* YCo$_{2}$Si$_{2}$ [I4/mmm], (101)-oriented single crystal, current direction [010], completely diffuse boundary scattering at the surfaces: r²SCAN + a Boltzmann size-effect model (remark: not checked against measurements; its bulk resistivity comes from a calculation that missed its lab check) ρ$_{film}$ (5 nm, 295 K) 34.9 μΩ·cm, ρ$_{film}$ (10 nm, 295 K) 26.0 μΩ·cm, ρ$_{film}$ (20 nm, 295 K) 21.1 μΩ·cm
* reduced-density amorphous InGaZnO$_{4}$ (ρ = 4.75 g cm⁻³), O atom (bonded to 1 In, 1 Ga and 1 Zn; 2.72 Å from the defect) at an O vacancy (charge +2; the missing O was bonded to 1 In and 2 Ga; nearest metals In at 2.5 Å, Ga at 2.6 Å, Ga at 2.8 Å, Zn at 3.3 Å and Zn at 3.3 Å): HSE06 on r²SCAN geometries (remark: such values missed their lab check; a learned potential made the glass) C_Q (e²qQ/h) of ¹⁷O 5.61 MHz
* YHg$_{3}$ [P6$_{3}$/mmc], crystal structure from r2SCAN: PBEsol + Boltzmann transport with a constant mean free path (remark: the same calculation in r2SCAN missed its lab check; the mean Hall coefficient's sign depends on the scattering that is assumed) low-field ordinary Hall constant at 295 K for a field applied along the a direction (positive if hole-like) -1.28 ×10⁻¹⁰ m³/C, ordinary part of the weak-field Hall coefficient at 295 K for H//c (R$_{H}$ < 0 if electron-like) 3.43 ×10⁻¹⁰ m³/C, ordinary R$_{H}$ at 295 K (low-field limit, directional average, negative if electron-like) 0.290 ×10⁻¹⁰ m³/C
* alpha-quartz SiO$_{2}$ [P3$_{2}$21], Ge$_{\mathrm{Si}}$, charge -1, spin 1/2, about C1 symmetry, nucleus: Ge with 4 O at 1.80 to 1.92 Å, part of the defect and with the most spin: DD-PBE0 on HSE06 geometries (remark: a lower, rearranged state exists) C$_{Q}$(⁷³Ge) 39.4 MHz, net unpaired spin inside the atomic Voronoi polyhedron 0.470 electrons
* gas-phase reaction AlMeCl2(CO) → AlMeCl2 + CO: a collision-limit estimate on ωB97M(2)//PBE0-D3(BJ) (remark: not checked against measurements; at the collision or kT/h limit) log10 of the upper limit to the high-pressure-limit rate constant (s⁻¹) at 300 °C 13.1
* in-plane diffusion of N in the Σ3 (112)/[1$\bar{1}$0] symmetric tilt GB of BCC Mo: r²SCAN (remark: this method missed its lab check) Q along [1$\bar{1}$0] (formation + migration) 1.66 eV, Q along [11$\bar{1}$] (formation + migration) 1.79 eV, minimum activation energy over directions, referenced to bulk diffusion 0.87 eV, activation energy in the easiest direction minus the bulk value, plus the segregation energy -0.59 eV
* the reaction WOBr3* → WOBr2* + Br* on W(110): rev-vdW-DF2 (remark: this method puts whole depositions too far uphill; a bond is so stretched that an adsorbate may be little more than its pieces) energy of reaction with all species adsorbed separately -0.36 eV
* reaction Mo((CH3)3CN)2(N(CH3)2)(NH)* + H* → Mo((CH3)3CN)2(NH)* + HN(CH3)2* on Mo/N-terminated β-Mo2N(001): harmonic transition-state theory on rev-vdW-DF2 (remark: this method missed its lab check on barriers; the program warned about an electronic state; the saddle is only one stage's, and another may be higher; DFT didn't follow the whole path) base-10 logarithm of the per-site forward rate constant in s⁻¹ at 200 °C and unit coverages -5.2, base-10 logarithm of the per-site forward rate constant in s⁻¹ at 300 °C and unit coverages -2.1, base-10 logarithm of the per-site forward rate constant in s⁻¹ at 400 °C and unit coverages 0.1, log10 of the reverse rate coefficient in s⁻¹ per surface site at 300 °C, for unit coverages of the reacting species 2.0
* gaseous TaBr4⁻, anion of: tantalum tetrabromide: ωB97M-V//ωB97X-D3(BJ) multiplicity of the electronic ground state 3
* neutral Mg atom interacting with a neutral Y atom in vacuum, spin-polarized (unrestricted), lowest state found: scalar-relativistic CCSD(T) (remark: less sure, as one determinant describes the pair poorly; unlike r2SCAN's) number of excess majority-spin electrons at a distance of 1.5 Å 1, number of excess majority-spin electrons at a distance of 1.8 Å 3, number of excess majority-spin electrons at a distance of 2 Å 3, number of excess majority-spin electrons at a distance of 2.2 Å 3, number of excess majority-spin electrons at a distance of 2.6 Å 1
* amorphous HfO$_{2}$ on an amorphous SiO$_{2}$ substrate (structural model 2), Hf atom (bonded to 6 O at 1.97 to 2.15 Å; 4.0 Å into the amorphous HfO2 from the interface) in a stack: PBEsol ΔSCF on HSE06 geometries (remark: atoms' shifts narrowly missed their lab check; one small model of the interface; the frozen core made Hf's shifts 21% too large in test molecules) Hf 4f binding energy shift relative to the average inside the amorphous HfO$_{2}$ -0.30 eV, Hf 4f binding-energy shift in the initial-state approximation, referenced to the mean line inside the amorphous HfO$_{2}$ layer -0.39 eV, total minus initial-state Hf 4f core-level shift (both relative to the mean line inside the amorphous HfO$_{2}$) 0.09 eV
* CH$_{4}$ on the Al-terminated (001) surface of θ-phase CuAl$_{2}$: rev-vdW-DF2 ΔE$_{ZPE}$ upon adsorption 0.02 eV, net adsorbate charge (Bader partitioning of the electron density) -0.03 e, work-function difference between the surface with and without the adsorbate, one adsorbate per 1.46 nm² -0.03 eV, highest unscaled harmonic adsorbate frequency ω$_{max}$ 3055 cm⁻¹
* dissociative ionization of gas-phase AlH(NH$_{3}$) by electron impact to give Al(NH$_{3}$)⁺ + H + 2e⁻: CCSD(T)//ωB97X-D3(BJ) (remark: not checked against measurements) thermodynamic energy threshold E$_{thr}$ at 0 K 8.05 eV
* amorphous InZnO_x (In/Zn = 1/2), O atom (bonded to 3 In and 2 Zn; 3.43 Å from the defect) at an O vacancy (charge 0; the missing O was bonded to 2 In and 2 Zn; nearest metals In at 1.5 Å, Zn at 1.9 Å, In at 2.6 Å, Zn at 3.0 Å and Zn at 3.0 Å): LAK on r²SCAN geometries (remark: such values missed their lab check; a learned potential made the glass) C_Q (e²qQ/h) of ¹⁷O -1.51 MHz
* Nb–O bond cleavage in NbO(OH)2-ONbO(OH)2 (a cluster model of Nb2O5) by OH⁻ in aqueous solution, 3 further explicit waters, etchant at 1 mol/L, hydrolysis: PBE0-D3(BJ)/SMD//B3LYP-D4 (remark: this method missed its lab check; the metal has fewer neighbors than in many solids, so may react far more easily than its film; the metal may hold too few waters; ωB97M-V's barriers on metals are below measured ones; forms with a further bridge, which can be much lower, were left out) activation free energy at 25 °C (largest rise from the reactants or any earlier minimum) 44.2 kJ mol⁻¹, base-10 logarithm of the per-bond Eyring rate in s⁻¹ at 25 °C and an etchant concentration of 1 mol L⁻¹ 5.0
* adsorbate-free Cu(111), one impact of a neutral 35 eV Ar atom, target at 0 K, bombarded at normal incidence, line of incidence 0.71 and 1.90 Å from two Cu atoms in the top surface plane, depth zero at the highest host atom, negative on the vacuum side: r²SCAN molecular dynamics (remark: one trajectory, not a mean) kinetic energy of the target slab 1 fs into the simulation 0.00 eV, kinetic energy of the target slab 6 fs into the simulation 0.00 eV, kinetic energy of the target slab 11 fs into the simulation 0.00 eV, kinetic energy of the target slab 16 fs into the simulation 0.00 eV, kinetic energy of the target slab 21.3 fs into the simulation 0.42 eV, kinetic energy of the target slab 25.2 fs into the simulation 6.15 eV
* surface step cyclo[C(CH$_{2}$CH$_{3}$)CH$_{2}$CH$_{2}$CH$_{2}$CH$_{2}$]* → cyclo[C(CH$_{2}$CH$_{3}$)CH$_{2}$CH$_{2}$CH$_{2}$CH]* + H* on the Ni-terminated δ-Ni$_{2}$Si(100) surface, axes b < a < c: r²SCAN+rVV10//rev-vdW-DF2 (remark: not checked against measurements) energy of reaction with all species adsorbed separately -0.39 eV
* a-InGaZnO (In:Ga:Zn = 1:4:1), Ga atom (bonded to 4 O; 3.04 Å from the defect) at interstitial H (charge +1; as a hydroxyl; nearest metals In at 2.5 Å, In at 2.7 Å, Ga at 3.0 Å, In at 3.2 Å and In at 3.3 Å): HSE06 on r²SCAN geometries (remark: such values missed their lab check; a learned potential made the glass) ⁷¹Ga quadrupole coupling constant (C_Q) -17.4 MHz
* OH-terminated amorphous Ta$_{2}$O$_{5}$ (4.7 OH nm⁻²), reaction BuSH → SBu* + H* (by S-H scission; BuSH = butanethiol), 1.27 nm² supercell, gas pressure 10 Pa: transition-state theory on r²SCAN+rVV10 (remark: this method missed its lab check on sticking probabilities; one patch of a glass that a learned potential made; the product can fall back, so it assumes a further step that takes 1 s; the slab has a lower form; with estimated vibrations) base-10 logarithm of the per-site net rate in s⁻¹ at 150 °C, assuming no competing reactions -7.0, base-10 logarithm of the per-site net rate in s⁻¹ at 250 °C, assuming no competing reactions -8.3, base-10 logarithm of the per-site net rate in s⁻¹ at 350 °C, assuming no competing reactions -9.4, base-10 logarithm of the per-site net rate in s⁻¹ at 450 °C, assuming no competing reactions -10.1
* an isolated pair of neutral B and Au atoms, lowest electronic state found, the interaction energy over the bare nuclei's repulsion: scalar-relativistic r²SCAN (remark: not checked against measurements) screening function χ at an internuclear separation of 1.1 Å 0.00462, screening function χ at an internuclear separation of 1.2 Å 0.00271, screening function χ at an internuclear separation of 1.3 Å 0.00136, screening function χ at an internuclear separation of 1.4 Å 0.000402, screening function χ at an internuclear separation of 1.5 Å -0.000271, screening function χ at an internuclear separation of 1.6 Å -0.000732
* one platinum atom on an unsupported 1H-WSe$_{2}$ monolayer with two neighbouring columns of selenium removed, adsorption site, 77-atom periodic sheet: r²SCAN+rVV10 E$_{HOMO}$ − E$_{vac}$ (atom side) -5.22 eV, lowest unoccupied level relative to vacuum on the atom side -4.46 eV
* a-InGaZnO (In:Ga:Zn = 3:1:2), O atom (bonded to 1 In and 3 Zn; to 1 In and 2 Zn without the defect; 3.33 Å from the defect) at interstitial H (charge -1; as a hydroxyl; nearest metals Zn at 2.5 Å, Ga at 2.6 Å, Zn at 2.6 Å, Zn at 2.6 Å and In at 2.7 Å): HSE06 on r²SCAN geometries (remark: such values missed their lab check; a learned potential made the glass; it may ionize in a larger cell; metals trap two of the electrons, and in HSE06 such forms are almost never as stable as charge +1; includes a lasting rearrangement of the glass; the sign means little, as η is near 1) C_Q (e²qQ/h) of ¹⁷O -2.03 MHz
* Ca3Pd2 [R-3], r2SCAN structure: PBEsol + Boltzmann transport with a constant mean free path (remark: not checked against measurements) transverse orbital magnetoresistance Δρ/ρ at Bλ = 100 T nm (averaged over three axes) 3.7 %, transverse orbital magnetoresistance Δρ/ρ at Bλ = 1000 T nm (averaged over three axes) 93 %, orbital Δρ$_{∥}$/ρ$_{0}$ averaged over three axes at Bℓ = 100 T·nm 2.2 %, orbital Δρ$_{∥}$/ρ$_{0}$ averaged over three axes at Bℓ = 1000 T·nm 44 %
* gas-phase dissociative electron attachment e⁻ + SiMe(OH)3 → Si(OH)3 + CH3⁻: r²SCAN-D4//ωB97X-D3(BJ) (remark: not checked against measurements) thermodynamic energy threshold E$_{thr}$ at 0 K 3.93 eV